monoclinic O3P4S6 (space group P21/m) | r2SCAN+rVV10 | effective electron mass at 6° to the [101] direction: 1.1 m_0 | b-axis electron effective mass: 2.6 m_0 | m_e* along [10−1]: 18 m_0
monoclinic F2NaO2Os (space group P21/c) | r2SCAN | effective electron mass at 2° to the c direction: 0.77 m_0 | b-axis electron effective mass: 5.0 m_0 | electron effective mass m* along a direction tilted 2° from the reciprocal axis a*: 15 m_0
tetragonal Ga2S4Te (space group I4/m) | r2SCAN+rVV10 | in-plane electron effective mass m*_ab: 0.37 m_0 | electron effective mass along c: 0.59 m_0
trigonal Fr3O8RbTe2 (space group P-3m1) | r2SCAN | in-plane electron effective mass m*_ab: 0.55 m_0 | electron effective mass along c: 0.45 m_0
orthorhombic potassium sodium neptunium oxide (KNa2NpO4) (space group Fmmm) | r2SCAN | electron effective mass along c: 12 m_0 | electron mass parallel to the a-axis: 43 m_0
trigonal lithium thallium zirconium bromide (LiTlZrBr6) (space group P-31c) | r2SCAN+rVV10 | in-plane electron effective mass m*_ab: 1.7 m_0 | electron effective mass along c: 1.2 m_0
monoclinic Ba8O14PtSi2 (space group C2/m) | r2SCAN | electron effective mass along c: 1.8 m_0 | effective electron mass along a*: 16 m_0
monoclinic CdCl2O2 (space group C2/m) | r2SCAN+rVV10 | b-axis electron effective mass: 4.6 m_0 | electron mass parallel to the a-axis: 13 m_0
monoclinic barium yttrium fluoride (BaYF5) (space group C2/c) | r2SCAN | b-axis electron effective mass: 0.60 m_0 | electron effective mass along c: 0.62 m_0 | effective electron mass along a*: 0.71 m_0
monoclinic O7P2RbY (space group P21/c) | r2SCAN | effective electron mass at 15° to the [10−1] direction: 0.52 m_0 | b-axis electron effective mass: 0.54 m_0 | effective electron mass at 8° to the [101] direction: 0.59 m_0
monoclinic potassium lithium zinc bromide (KLiZn2Br6) (space group C2/c) | r2SCAN+rVV10 | effective mass m_n* for electrons 2° away from the a axis: 0.42 m_0 | electron effective mass along a direction 2° from the reciprocal axis c*: 0.43 m_0 | b-axis electron effective mass: 0.49 m_0
hexagonal CdSe (cadmium selenide) (space group P63/m) | r2SCAN+rVV10 | in-plane electron effective mass m*_ab: 0.17 m_0 | electron effective mass along c: 0.13 m_0; vs observed: CdSe (P63mc): electron mass 0.13 m_e (in the basal plane, perpendicular mass, used for density of states); CdSe (wurtzite, P63mc): electron mass 0.13 m_e (along c)
Fe2SbCl8 (space group C2/m) | r2SCAN+U+rVV10 | effective electron mass at 27° to the c direction: 2.3 m_0 | b-axis electron effective mass: 5.0 m_0 | effective electron mass at 6° to the [101] direction: 13 m_0
monoclinic rubidium potassium copper phosphide (RbK3Cu2P2) (space group Pm) | r2SCAN+rVV10 | b-axis electron effective mass: 0.23 m_0 | effective electron mass at 8° to the [10−1] direction: 0.73 m_0 | effective electron mass at 4° to the [101] direction: 0.79 m_0
orthorhombic rubidium silver cadmium selenide (RbAgCdSe2) (space group Cmme) | r2SCAN+rVV10 | b-axis electron effective mass: 0.19 m_0 | electron mass parallel to the a-axis: 0.33 m_0 | electron effective mass along c: 0.37 m_0
monoclinic calcium manganese indium oxide (Ca2MnInO5) (space group P21) | r2SCAN+U | electron effective mass along a direction 16° from the reciprocal axis c*: 1.4 m_0 | effective mass m_n* for electrons 16° away from the a axis: 2.6 m_0 | b-axis electron effective mass: 2.8 m_0
FrCeZnTe3 (space group Cmcm) | r2SCAN+rVV10 | electron mass parallel to the a-axis: 9.0 m_0 | electron effective mass along c: 18 m_0
trigonal cesium sodium tin fluoride (CsNaSnF6) (space group P312) | r2SCAN | in-plane electron effective mass m*_ab: 0.72 m_0 | electron effective mass along c: 0.77 m_0
orthorhombic TlMgPO4·6H2O (space group Pmn21) | r2SCAN+rVV10 | electron effective mass along c: 0.83 m_0 | electron mass parallel to the a-axis: 1.0 m_0 | b-axis electron effective mass: 1.6 m_0
monoclinic lithium europium niobium nitride (Li3Eu2NbN4) (space group C2/c) | r2SCAN | electron effective mass m* along a direction tilted 10° from the reciprocal axis a*: 0.88 m_0 | m_e* perpendicular to that axis: 1.1 m_0
B2F4 (space group P21/c) | r2SCAN+rVV10 | effective electron mass at 6° to the c direction: 1.9 m_0 | b-axis electron effective mass: 2.4 m_0 | electron effective mass m* along a direction tilted 6° from the reciprocal axis a*: 3.4 m_0
monoclinic AsIrP (space group P21) | r2SCAN | electron effective mass m* along a direction tilted 4° from the reciprocal axis a*: 0.69 m_0 | b-axis electron effective mass: 1.3 m_0 | effective electron mass at 4° to the c direction: 1.4 m_0
monoclinic C13H10Br2N2 (space group C2/c) | r2SCAN+rVV10 | effective mass m_n* for electrons 5° away from the a axis: 1.6 m_0 | b-axis electron effective mass: 2.7 m_0 | electron effective mass along a direction 5° from the reciprocal axis c*: 24 m_0
hexagonal PuF3 (plutonium trifluoride) (space group P63/mmc) | r2SCAN | in-plane electron effective mass m*_ab: 21 m_0 | electron effective mass along c: 17 m_0
rhombohedral rubidium yttrium beryllium chloride (RbYBe2Cl8) (space group R-3) | r2SCAN+rVV10 | in-plane electron effective mass m*_ab: 2.5 m_0 | electron effective mass along c: 23 m_0
triclinic C8H10ClN3O (space group P-1) | r2SCAN+rVV10 | effective mass m_n* for electrons 6° away from the a axis: 2.5 m_0 | effective electron mass at 19° to the [011] direction: 13 m_0 | effective electron mass at 12° to the [01−1] direction: 48 m_0
LiTlMnBr6 (space group P312) | r2SCAN+U+rVV10 | in-plane electron effective mass m*_ab: 0.29 m_0 | electron effective mass along c: 0.24 m_0
monoclinic CoO7P2Pd (space group C2) | r2SCAN+U | electron effective mass along a direction 26° from the reciprocal axis c*: 1.3 m_0 | b-axis electron effective mass: 2.2 m_0
tetragonal K4O5Te (space group I4) | r2SCAN | in-plane electron effective mass m*_ab: 0.61 m_0 | electron effective mass along c: 0.66 m_0
trigonal rubidium calcium bismuth iodide (RbCaBiI6) (space group P312) | r2SCAN+rVV10 | in-plane electron effective mass m*_ab: 1.3 m_0 | electron effective mass along c: 0.75 m_0
rhombohedral barium aluminum ruthenium oxide (Ba2AlRuO6) (space group R-3m) | r2SCAN | in-plane electron effective mass m*_ab: 2.1 m_0 | electron effective mass along c: 13 m_0
monoclinic lithium rhodium oxide (Li3RhO4) (space group C2/m) | r2SCAN | b-axis electron effective mass: 6.1 m_0 | effective mass m_n* for electrons 6° away from the a axis: 15 m_0